DFT results

1. O-vacancy defect in amorphous InGaZnO₄, mean over sites: DFT-r2SCAN (remark: a learned potential made the glass; not checked against measurements; the RPA puts such levels lower in energy; some of its traps are shallow in r2SCAN, and may ionise in a larger cell) transition level below conduction band (+2/0) -0.33 eV, transition level below conduction band (+2/0, after any downhill hop at each charge) -0.45 eV, transition level below conduction band (+2/0, with both charges kept at one site) -0.19 eV
2. a-Ga₂O₃:O_i, at a site where it rests at charge 0 as a peroxide ion, with O bonded to Ga at 1.97 Å, Ga at 1.98 Å, and O bonded to Ga at 1.94 Å, Ga at 1.95 Å: HISS (remark: a learned potential made the glass; not checked against measurements, and a related check on crystals missed; a single hole may be bound too weakly; one site in one model) transition level below conduction band (0/-1) 1.58 eV, transition level below conduction band (-1/-2) 2.29 eV, transition level above valence band (0/-1) 3.07 eV, transition level above valence band (-1/-2) 2.35 eV